According to DFT-HSE06, SiC (carborundum) [P3m1] has a calculated bandgap of 2.67 eV. As measured, SiC (4H, P63mc) has a band gap of 3.27 eV (298 K).

According to optB88-vdW, Mn6CAs2 [P-31m] (at 10 GPa) has a calculated bandgap of 0.00 eV.

According to DFT-HSE06, AsCd₄ISe₂ [C2] has a calculated bandgap of 1.35 eV.

According to DFT-PBEsol, CaPt₃Sc₂ [P4/mmm] (uniaxial strain ε = -3% along [001]) has a calculated bandgap of 0.00 eV.

According to DFT (LDA), Bi2Te3 [P-3m1] (+2% biaxial strain in the (0001) plane, other dimensions held) has a calculated bandgap of 0.49 eV. Experimentally, unstrained Bi2Te3 (R-3m) has a band gap of 0.15 eV (300 K).

According to DFT-HSE06, Hg₂MgS₃ [Cc] (uniaxial strain ε = +1.2% along [010]) has a calculated bandgap of 1.60 eV.

At the DFT (LDA) level, Rh₃SbZn₂ [P3̄m1] (uniaxial strain ε = -1.6% along [112̄0]) shows a calculated bandgap of 0.00 eV.

At the DD-PBE0 level, C₂H₅N₃S₃ [Cc] shows a calculated bandgap of 3.33 eV.

At the DFT-HSE06 level, orthorhombic tridymite (SiO2) [C2221] (+0.8% biaxial strain in the (010) plane) shows a calculated bandgap of 7.35 eV. When unstrained SiO2 (amorphous, fused silica) is measured, the band gap is 9.0 eV (298 K).

According to DFT (LDA), Al₃AsGaP₃ [R3m] (lattice parameters set to GaAl₃P₃Sb values) has a calculated bandgap of 1.27 eV.

At the DFT-r2SCAN level, rocksalt lead monotelluride [Fm3̄m] (shear strain of +3.6% between the [110] and [001] directions) shows a calculated bandgap of 0.83 eV. Experiment gives unstrained PbTe (Fm-3m) a band gap of 0.3 eV (298 K).

At the DFT-PBEsol level, ZrMoSi [Pnma] (+1.5% biaxial strain in the (001) plane, other dimensions held) shows a calculated bandgap of 0.00 eV.

According to DFT-HSE06, Ag₅Ti [Cmmm] has a calculated bandgap of 0.00 eV.

According to DFT-r2SCAN, Ag₆Co₂Ti₃Zr₅ [I4mm] (5 GPa) has a calculated bandgap of 0.00 eV.

According to HSE06+D3, C₁₀H₆I₂N₂O₄ [P1̄] has a calculated bandgap of 2.19 eV.

At the HSEsol level, NbS (niobium(II) sulfide) [P6̄m2] ((101̄0) in-plane biaxial strain of -2%) shows a calculated bandgap of 0.00 eV.